First-principles data

Within rev-vdW-DF2, F<sub>6</sub>TaTl (space group R-3, #148) is found to have a cell volume per atom of 26.2 Å^3/atom. Within PET-OMat-S (machine-learned potential), ordered Ga<sub>0.5</sub>Al<sub>0.5</sub>BN<sub>2</sub> (space group Amm2, #38) ((001) in-plane biaxial strain of -0.75%) is found to have a cell volume per atom of 8.3 Å^3/atom. BaV2PdO8 (space group P-3) was studied in SevenNet-l3i5 (machine-learned potential), where its C<sub>44</sub> equals 28.42 GPa, its polycrystalline Poisson's ratio ν (Hill average) equals 0.190, its longitudinal wave speed c<sub>L</sub> in a polycrystal equals 3.758 km/s, its aggregate shear-wave velocity V<sub>S</sub> equals 2.324 km/s and its Debye temperature from elastic constants equals 306.7 K. BiSeBr (space group P21/m) was studied in PET-OMat-S+D3(BJ) (machine-learned potential), where its cell volume per atom equals 31.5 Å^3/atom.